Simulation summary

* B4HfTi [P6/mmm, No. 191], neutral missing Ti atom, supercell of 24 atoms: r²SCAN average outward relaxation of the first-neighbor shell around the defect -0.003 angstrom, max. displacement of host atoms 0.021 angstrom
* MnO6Sr2Ti [Fm-3m, No. 225], neutral missing O atom, supercell of 40 atoms: GGA-PBEsol (remark: not the ground state) average outward relaxation of the first-neighbor shell around the defect 0.049 angstrom, max. displacement of host atoms 0.130 angstrom
* BaNb2O6Sr [Cmmm, No. 65], neutral missing O atom (site 2 of 2), supercell of 30 atoms: GGA-PBEsol average outward relaxation of the first-neighbor shell around the defect -0.016 angstrom, max. displacement of host atoms 0.066 angstrom
* GaZn2Zr [P4/mmm, No. 123], neutral missing Ga atom, supercell of 32 atoms: GGA-PBEsol average outward relaxation of the first-neighbor shell around the defect -0.025 angstrom, max. displacement of host atoms 0.034 angstrom
* aluminium phosphide (AlP) [Imm2, No. 44], neutral missing P atom, -1% biaxial strain in the (110) plane, 32-atom supercell: GGA-PBEsol average outward relaxation of the first-neighbor shell around the defect -0.232 angstrom, max. displacement of host atoms 0.318 angstrom
* PtPdSi2 [Pmn21], neutral Pd-on-Pt antisite, 32-atom cell: GGA-PBE average outward relaxation of the first-neighbor shell around the defect -0.004 angstrom, max. displacement of host atoms 0.049 angstrom
* sillimanite (Al2SiO5) [Pnma], neutral Si-on-Al antisite (6-fold site), 32-atom cell: r²SCAN average outward relaxation of the first-neighbor shell around the defect -0.064 angstrom, max. displacement of host atoms 0.087 angstrom
* CsH4LiO5S [Cm, No. 8], neutral missing H atom (site 2 of 3), supercell of 24 atoms: GGA-PBE average outward relaxation of the first-neighbor shell around the defect 0.355 angstrom, max. displacement of host atoms 1.157 angstrom